Simulation summary

crystal	symmetry	system	theory	remark	result
tetragonal HfTi$_2$O$_6$	P4$_2$/mnm, No. 136	-	HSE	-	magnetic moment per atom 0.00 Bohr magnetons per atom
monoclinic La$_2$YTa$_3$O$_{12}$	C2/c, No. 15	-	HSEsol	-	computed band gap with SOC 5.59 eV; mass density 7.88 g/cm³; formation energy ΔE$_{cp}$ relative to the most competing phases 18 meV per atom
tetragonal TiMnCo$_4$Ge$_2$	I4$_1$/amd, No. 141	-	r²SCAN	-	mean atomic volume 11.9 Å³/atom
Bi4Te3S3	R3m	-	AMSET without the carriers' screening of phonons (r²SCAN's bands fitted to HSE06's, with spin-orbit coupling)	-	electron drift mobility μ computed using AMSET at a carrier density of 10¹⁹ cm⁻³ and 600 K 20 cm²/(V s)
rhombohedral La$_2$AsTe	R$\bar{3}$m, No. 166	spin-orbit: if heavy	the bands' velocities (r²SCAN, with PBEsol's spin-orbit correction)	-	ω$_p$ (r2SCAN + SOC correction, if any) 3.55 eV
triclinic NaAlGe$_5$	P1, No. 1	-	r²SCAN+rVV10	-	formation energy from the elements -0.05 eV per atom
In5Ga2N7	P31	-	r²SCAN	-	magnetic moment per atom 0.00 Bohr magnetons per atom
rhombohedral MgTi(BO$_3$)$_2$	R$\bar{3}$, No. 148	temperature: 300	r²SCAN+U	-	lattice thermal conductivity along the most conductive direction at room temperature (BTE, r2SCAN+U) 15.35 W m⁻¹ K⁻¹; r2SCAN+U BTE mean phonon thermal conductivity at room temperature neglecting phonon-isotope scattering 13.99 W m⁻¹ K⁻¹; relative weight of four-phonon processes in the scattering of heat-conducting phonons at room temperature (r2SCAN+U Boltzmann transport) 4.7 %; thermal-conductivity-weighted median phonon mean free path Λ$_{50}$ at room temperature (Boltzmann transport, r2SCAN with Hubbard U) 25.5 nm; κ$_{ph}$,a (300 K, r2SCAN+U BTE) 15.35 W m⁻¹ K⁻¹; lattice thermal conductivity along the b axis at room temperature (BTE, r2SCAN+U) 15.35 W m⁻¹ K⁻¹
cubic Zr$_3$Zn$_3$N	Fd$\bar{3}$m, No. 227	-	r²SCAN	-	bulk modulus K 139 GPa
monoclinic CrVF$_4$	C2/m, No. 12	-	r²SCAN+U	-	bulk modulus K 95 GPa
cubic ThIrSb	F$\bar{4}$3m, No. 216	temperature: 900, bands: hse06, carriers: holes, doping: 19	strained cells' stresses (r²SCAN)	-	longitudinal elastic constant supplied to AMSET 186 GPa
MgHgS2	P-4m2	-	HSE	-	formation energy from the elements -0.91 eV per atom
rhombohedral Sr$_2$N (distrontium nitride)	R$\bar{3}$m, No. 166	-	time-dependent r²SCAN	-	main EELS peak energy (TDDFT) 11.0 eV
KLu2CuO4	P-3m1	-	HSE	-	computed direct band gap 4.26 eV; computed band gap with SOC 3.96 eV
triclinic SmHgW$_2$O$_8$	P$\bar{1}$, No. 2	(0 0 1) face	r²SCAN+rVV10	4f levels left out	ionization potential (IP) 6.87 eV
ScSbS3	R3m	-	G0W0@r²SCAN, with spin-orbit coupling where it matters, at 300 K	-	DOS mass of holes m$_{dh}$ from G0W0 quasiparticle bands 1.61 mₑ
orthorhombic PtTiO$_4$	Cmmm, No. 65	temperature: 300	r²SCAN+U	-	lattice thermal conductivity along the most conductive direction at room temperature (BTE, r2SCAN+U) 49.96 W m⁻¹ K⁻¹; r2SCAN+U BTE mean phonon thermal conductivity at room temperature neglecting phonon-isotope scattering 30.10 W m⁻¹ K⁻¹; relative weight of four-phonon processes in the scattering of heat-conducting phonons at room temperature (r2SCAN+U Boltzmann transport) 6.6 %; thermal-conductivity-weighted median phonon mean free path Λ$_{50}$ at room temperature (Boltzmann transport, r2SCAN with Hubbard U) 54.6 nm; κ$_{ph}$,a (300 K, r2SCAN+U BTE) 20.54 W m⁻¹ K⁻¹; lattice thermal conductivity along the b axis at room temperature (BTE, r2SCAN+U) 19.07 W m⁻¹ K⁻¹
orthorhombic Zn$_2$AuInSn$_2$Te$_8$	P222, No. 16	-	r²SCAN+rVV10	-	G 17 GPa; modulus of elasticity in tension 45 GPa
trigonal Ca$_7$Si$_{16}$O$_{39}$	P$\bar{3}$, No. 147	-	r²SCAN	-	mass density 2.37 g/cm³; formation energy ΔE$_{cp}$ relative to the most competing phases 78 meV per atom; E$_{coh}$ per atom 6.31 eV per atom
tetragonal Hg$_2$In$_4$Sn$_3$	I4/mmm, No. 139	(1 1 0) face	r²SCAN	perhaps lowered by a distortion	surface energy σ 0.30 J m⁻²
hexagonal NbAl$_5$	P6$_3$22, No. 182	-	anisotropic Eliashberg theory in r²SCAN	-	superconducting transition temperature from anisotropic Eliashberg theory in r2SCAN, including any correction for spin-orbit coupling 13.7 K
rhombohedral SnGeTe$_2$	R3m, No. 160	temperature: 900, bands: hse06, carriers: holes, doping: 19	r²SCAN's bands fitted to HSE06's (with spin-orbit coupling)	-	E$_{CBM}$ − E$_{VBM}$ of the bands used (HSE06+SOC) 0.45 eV
hexagonal ScMg$_3$B$_8$	P6/mmm, No. 191	-	r²SCAN	-	formation energy from the elements -0.36 eV per atom
triclinic Zn$_2$FeWO$_6$	P1, No. 1	-	r²SCAN+U	-	magnetic moment per atom 0.00 Bohr magnetons per atom
orthorhombic NbReTe$_4$	Pmma, No. 51	-	r²SCAN+rVV10	-	mass density 8.35 g/cm³; E$_{coh}$ per atom 4.45 eV per atom
rhombohedral InHf$_6$N$_4$	R$\bar{3}$m, No. 166	(01$\bar{1}$8) face	GGA-PBEsol	-	E$_{vac}$ − E$_F$ 3.37 eV
CaIn2Se4	Cccm	-	Boltzmann equation in r²SCAN+rVV10	-	relative coherence contribution to the lattice thermal conductivity at room temperature (BTE, r2SCAN) 11.74 %; anisotropy factor κ$_{lat}$(max)/κ$_{lat}$(min) at room temperature from the BTE with the r2SCAN meta-GGA 2.20; lattice thermal conductivity along the least conductive direction at room temperature (BTE, r2SCAN) 0.89 W m⁻¹ K⁻¹; r2SCAN BTE mode-averaged phonon linewidth normalized by frequency at room temperature 3.31 %; mean κ$_{lat}$ at room temperature obtained by solving the phonon Boltzmann equation with r2SCAN force constants 1.25 W m⁻¹ K⁻¹; average κ$_{lat}$ (r2SCAN+vdW, 300 K, grain size 20 nm) 0.730 W m⁻¹ K⁻¹
rhombohedral AlCr$_{12}$Rh$_7$O$_{48}$	R3, No. 146	-	r²SCAN+U	-	computed Kane energy at the minimum direct band gap 0.01 eV; computed blueshift of the optical absorption onset from the electronic band gap 0.03 eV; birefringence at 589 nm 0.351; refractive index n (λ = 589 nm) 2.86
rhombohedral AgAl$_4$	R$\bar{3}$m, No. 166	-	r²SCAN	-	RMS Fermi velocity v$_F$,rms 11.75 10⁵ m/s; unscreened plasma frequency along a 8.20 eV; plasma frequency ω$_p$ along b 8.20 eV; c-axis plasma energy ħω_p 8.48 eV
orthorhombic Rb$_2$PbO$_3$	Cmc2$_1$, No. 36	-	r²SCAN	-	ion-clamped dielectric constant (r²SCAN) 3.45
monoclinic CuGaGe$_2$P$_4$	Pc, No. 7	-	HSE	-	computed band-gap energy 1.27 eV
V3MoN4	P-6m2	-	the RPA on formation and cohesion (on r²SCAN's orbitals)	-	RPA formation energy -0.99 eV per atom